DFT results

β-BaB4O7; r2SCAN meta-GGA; distance to the next valence band: 0.00 eV
lithium zinc manganese oxide (Li4ZnMnO6) (space group C2, monoclinic); r2SCAN+U; electrons per atom (filled shells, Zn 3d): 9.7; band centre from the valence band top (filled shells, Zn 3d): -5.84 eV; electrons per atom (filled shells, Mn 3d): 4.8; band centre from the valence band top (filled shells, Mn 3d): -3.31 eV; electrons per atom (filled shells, O 2p): 5.1; band centre from the valence band top (filled shells, O 2p): -2.15 eV
TaReSi (space group P-62m); r2SCAN meta-GGA; absorption of a small sphere in water (400 to 700 nm): 7.7 μm²/μm³; absorption of a small sphere in water (700 to 1350 nm): 5.4 μm²/μm³
intermetallic Fe6Zn2Al (space group C2/m, monoclinic); r2SCAN meta-GGA; net magnetic moment: 1.7 μB per atom
rubidium lithium lead sulfide (RbLiPbS2) (space group C2/m, monoclinic); r2SCAN+rVV10; mean Bader basin volume (Rb): 28.9 Å³; mean Bader basin volume (Li): 3.5 Å³; mean Bader basin volume (Pb): 34.3 Å³; mean Bader basin volume (S): 36.8 Å³
Zr3NbIn2 (space group Cmmm); r2SCAN meta-GGA; calculated band gap: 0.0 eV
CaPtAuSb2 (space group P21/m); r2SCAN meta-GGA; electrons per atom (filled shells, Pt 5d): 9.1; band centre from the Fermi level (filled shells, Pt 5d): -3.91 eV; electrons per atom (filled shells, Au 5d): 9.7; band centre from the Fermi level (filled shells, Au 5d): -4.93 eV; electrons per atom (filled shells, Sb 5s): 1.8; band centre from the Fermi level (filled shells, Sb 5s): -9.79 eV
hafnium silver germanide (HfAgGe) (space group I4/mmm, tetragonal); r2SCAN meta-GGA; wavelength (dip in reflectance): 420 nm; reflectance (dip in reflectance): 42 %
intermetallic Cs3RbK2Bi2 (space group P3m1, trigonal); r2SCAN+rVV10 shifted to the HSE06 gap; calculated onset above band gap: 0.36 eV; onset of direct absorption at 10 per μm: 1.63 eV; direct absorption at 589 nm: 30 per μm; efficiency of an ideal solar cell 0.5 μm thick by direct absorption: 10.5 %
GdNiP (space group P63/mmc); r2SCAN meta-GGA; electrons per atom (filled shells, Gd 5d): 2.2; electrons per atom (filled shells, Gd 4f): 7.1; band centre from the Fermi level (filled shells, Gd 4f): -5.06 eV; electrons per atom (filled shells, Ni 3d): 8.9; band centre from the Fermi level (filled shells, Ni 3d): -2.00 eV; electrons per atom (filled shells, P 3p): 3.9
intermetallic La2Pd5Cu2In (space group P4/mbm, tetragonal); r2SCAN meta-GGA; plasma frequency: 2.91 eV; rms Fermi velocity: 4.42 ×10⁵ m/s; resistivity times mean free path: 28.4 ×10⁻¹⁶ Ω m²; lowest plasma frequency: 2.67 eV; highest plasma frequency: 3.33 eV; resistivity times mean free path along best axis: 22.3 ×10⁻¹⁶ Ω m²
Ca2HfTaAs4 (space group P2/m); r2SCAN meta-GGA; field gradient Vzz (Hf): -8.71 ×10²¹ V/m²; field gradient's asymmetry (Hf): 0.53; quadrupole coupling size (Hf): 710 MHz; highest NQR line (Hf): 148 MHz; field gradient Vzz (Ta): -9.94 ×10²¹ V/m²; field gradient's asymmetry (Ta): 0.63
H1 K2 S4 Sb1 Zn1 (space group P-1, triclinic); r2SCAN shifted to the HSE06 gap; refractive index at 589 nm (nearly perpendicular to the ac plane): 2.08; refractive index at 589 nm (at 16° from a): 2.24; refractive index at 589 nm (at 19° from c): 2.26
Mg12Zn6Ga (space group R-3); r2SCAN meta-GGA; nearest neighbours (Mg–Zn): 2.88 Å; nearest neighbours (Mg–Ga): 3.02 Å
intermetallic VAgAu2 (space group P4/mmm, tetragonal); r2SCAN meta-GGA; states at Fermi level with spin-orbit coupling: 0.42 per eV per atom
cesium lithium tungsten fluoride (Cs2LiWF6) (space group Pmmn, orthorhombic); HSE06 hybrid DFT; sizes of the largest moments within atomic spheres (W): 1.47 μB